Computed values

orthorhombic silica [Pmma] / DFT-r2SCAN / electron DOS mass mde: 0.61 m_e / 300 K effective density of conduction-band states NC: 1.2e+19 cm⁻³ / CB1–CB2 separation: 1.97 eV / mh*: 2.0 m_e / valence band DOS mass: 5.2 m_e / VB effective density of states at room temperature: 2.9e+20 cm⁻³
tetragonal U₂O₂IBr [P4mm] / r²SCAN+rVV10 / in-plane (ab) hole effective mass: 10 m_e / mh* (∥ c): 17 m_e
rhombohedral Cs₂InPu₃O₁₂ [R3̄m] / r²SCAN shifted to the HSE06 gap / calculated onset energy in excess of the band gap Eg: 0.06 eV / threshold energy for direct absorption of 10 per micrometer: 2.27 eV / α at 589 nm (direct transitions only): 0.40 per μm / limiting efficiency of a 0.5-micrometre-thick solar cell based on the direct absorption spectrum: 19.4 %
orthorhombic TlSn₂SbO₈ [Cmmm] / DFT-r2SCAN / average Bader volume of Tl: 14.8 Å^3 / average Bader volume of Sn: 10.2 Å^3 / average Bader volume of Sb: 8.9 Å^3 / average Bader volume of O: 13.2 Å^3